A nearest-neighbor Al_Sn–Al_Sn pair in rutile stannic oxide (P42/mnm, no. 136) (charge -1, spin 1/2, about Cs symmetry, nucleus: Sn with 6 O at 2.05 to 2.10 Å, 4.69 Å from the atom with the most spin, mean of 2 alike) was studied in PBEsol on HSE06 geometries (remark: the isotropic part lacks core polarization), where its isotropic ¹¹⁹Sn hyperfine coupling a equals 27.8 MHz and its axial ¹¹⁹Sn hyperfine coupling b (A∥ = a + 2b) equals -0.53 MHz.